First-principles data

[PBE0-D3(BJ)] gas-phase reaction AlH2(NEtMe) → AlH3 + MeN=CHMe (remark: not checked against measurements): ΔH(298 K) of reaction = 176.8 kJ/mol, reaction entropy ΔSr (298 K, 1 bar) = 147 J/(mol K)
[r²SCAN] elemental ruthenium, S(Ru) defect (remark: the same calculation in PBEsol missed its lab check): defect relaxation volume = 1.6 Å3, formation energy sensitivity to equibiaxial tensile strain in the (001) plane, ∂E_form/∂ε = 6 meV/%, strain derivative of the defect formation energy under uniaxial tension along [100] = 2 meV/%
[transition-state theory on rev-vdW-DF2//r2SCAN+rVV10] amorphous Si3N4 with 4.3 NH2 and 4.3 NH per nm², reaction Mo(CO)6 → MoC6O6(NH2)* (in which the surface's Si-N bond parts, with what it took from the surface in brackets) at a full inhibitor layer of acetylacetone (enol) (bound by Hacac + NH2* → C5H7O2* + NH3; 3.4 per nm²), less one molecule per cell,, 1.16 nm² cell, gas at 10 Pa (remark: not checked against measurements; an unconfirmed saddle; its edge-sharing tetrahedra may be unusually reactive; one patch of a glass that a learned potential made; the slab has a lower form; with estimated vibrations): log10 of the rate constant from the adsorbed state in s⁻¹ at 250 °C = -3.4
[r²SCAN] Rh (space group Fm-3m), free-standing 1.21 nm thick (110) film, 9 atomic layers, with 9.8 O atoms/nm² adsorbed in an ordered layer on the top face, 300 K, current along [1-10], by projection on atomic spheres (remark: magnetic here, unlike the bulk, perhaps spuriously; functionals differ widely on its moments; another spin state competes): ballistic conductance projected onto layer 6 from the top, normalized to the total = 11.0 %, ballistic conductance projected onto layer 7 from the top, normalized to the total = 10.0 %, ballistic conductance projected onto layer 8 from the top, normalized to the total = 10.3 %, ballistic conductance projected onto layer 9 from the top, normalized to the total = 10.8 %
[RPA@PBEsol//r2SCAN+rVV10] RuCp2 adsorbed on TiN(111), with a full layer of O in the places of the next N, molecular adsorption, coverage 1.08 nm⁻² (remark: not checked against measurements; an idealized termination; a bond of the surface opens): E_ads (negative for stable adsorption) = -0.64 eV
[DFT-LDA] 6.25 cat.% La + 6.25 cat.% Y co-doped tetragonal HfO₂ (P42/nmc) with compensating O vacancies on 3.12% of O sites, σ = 0, single SQS configuration, Hf₂₈La₂Y₂O₆₂ (remark: not checked against measurements; the tetragonal cell is distorted, and is tetragonal only on average): shortest pseudocubic lattice parameter = 5.067 Å, intermediate pseudocubic lattice constant = 5.071 Å, maximum pseudocubic lattice parameter = 5.100 Å
[one-shot HSE06 on r2SCAN+rVV10 orbitals and geometries] unsupported (001) nanosheet comprising 6 cationic layers of t-HfO₂ (P42/nmc), Miller indices based on a 3.6 × 3.6 × 5.2 Å unit cell, replacement of 3 O with 2 N, 1 such per 25 Å² cell on each surface (remark: not checked against measurements): E_rel of the parent crystal (reference: bulk monoclinic P21/c) = 155.5 meV per cation
[HSE] 4H-SiC (space group P63mc), interstitial H next to interstitial H, in its lowest form at each charge (remark: the pair may not be bound; not checked against measurements): algebraically smallest eigenvalue of Pij, the elastic dipole tensor, in the +2 charge state with EF at the valence-band edge (positive if the crystal expands) = 2.7 eV, intermediate principal double-force moment of the defect (elastic dipole, positive = expansive), charge +2, Fermi level at the top of the valence band = 12.0 eV, maximum eigenvalue of the elastic dipole tensor Pij for q = +2 and EF = E_VBM (positive = expansive) = 12.6 eV